## LaInZnTeSe2 (Pm, No. 6)
TM results
calculated bandgap energy: 0.96 eV

## Ir7NiSn3Ge (Cm, No. 8)
N12 results
calculated bandgap energy: 0.00 eV

## Ag4Cu (P4/nmm, No. 129)
r²SCAN results
calculated bandgap energy: 0.00 eV

## NiSe (P-3m1, No. 164), two-dimensional structure, 2-layer
PBEsol+DMFT results
calculated bandgap energy: 0.00 eV

## GeSc2Te4 (I-4m2), (100) surface, 8.8 Å film
HSE06 results
calculated bandgap energy: 1.17 eV

## (11-20)-oriented Hf2Ni3CuAl2 surface (P3m1, No. 156), slab thickness = 4.1 Å
HSE06 results
calculated bandgap energy: 0.00 eV

## (100)-oriented Ba6Au2Al surface (Fmmm, No. 69), slab thickness = 5.7 Å
HISS results
calculated bandgap energy: 0.00 eV

## Ge5Si (C2/m), (110) surface, 7.6 Å film, hydrogen-capped
HSE06 results
calculated bandgap energy: 2.40 eV

## UBi2O6 (P-3m1), (11-20) surface, 5.8 Å film
HISS results
calculated bandgap energy: 3.94 eV

## Y4Ir2Pd (R-3m, No. 166)
HSE06 results
calculated bandgap energy: 0.00 eV

## (100)-oriented C11b MoGe2 surface, slab thickness = 9.9 Å
PBEsol results
calculated bandgap energy: 0.00 eV
experiment: bulk MoGe2 (phase not stated): band gap 0 eV (metallic, no gap)

## HfTiAuN (Cmcm), (001) surface, 8.6 Å film
rev-vdW-DF2 results
calculated bandgap energy: 0.00 eV